Simulation summary

* GeC (germanium carbide) in Cm: DFT-PBEsol DOS within ~0.2 eV of EF 0.154 states/eV per atom
* SbFeO3 in R3c: PET-OMat-S (machine-learned potential) bulk modulus B 52 GPa
* MgZnCu in Imma, uniaxially strained by +2.4% along [100]: DFT-PBE DOS within ~0.2 eV of EF 0.258 states/eV per atom, uniaxial stress (+ tensile, − compressive) 2.926 GPa
* YScO3 in P63/mmc, +3% biaxial strain in the (0001) plane, other dimensions held: DFT-PBE strain energy per atom 25.85 meV atom⁻¹, avg. in-plane stress (+ = tension) 9.605 GPa
* Sc2InAl2N5 in R-3m, uniaxially strained by +2% along [0001]: DFT-PBEsol (remark: without LO-TO splitting) highest Γ-point phonon frequency 702 cm⁻¹
* ZnCdBi4Se8 in C2: PET-MAD-S 1.6 (machine-learned potential) atomic volume 29.0 Å³/atom
* HfSSe in P3m1: DFT (LDA) atomic volume 22.0 Å³/atom
* TiMo2TaS8 in Pmm2: DFT (LDA) (remark: doubtful: it includes the strain energy of another functional's geometry) formation energy per atom -1.24 eV/atom